HSE06+D3 run on Tl4H4TeSe3 (P1, #1) finished: ΔH_mix relative to TlHSe (P-1) and TlHTe (P-1) = 3.786 meV per atom